## Si-site C near the boundary between SiO2 and polar-face 4H-SiC, 0.8 Å into the 4H-SiC from interface 1, the Si face, (0001), of 4H-SiC against SiO2, at a site bonded to 3 C + 1 O
TASK results
remark: one site in one model; not converged with the cell's size; the same calculation in HSE06 missed its lab check
effective correlation energy U (negative for negative-U behavior), charge state -1: 0.29 eV

## N_O in a-InGaZnO4 (cooling rate 3 K/ps), O site, original bond lengths 1.98 Å (Zn) and 2.15, 2.17, 2.19 Å (In)
r²SCAN results
remark: a learned potential made the glass; not checked against measurements, and a related check on crystals missed; a single hole may be bound too weakly; one site in one model
effective two-electron correlation energy (U_eff): 0.23 eV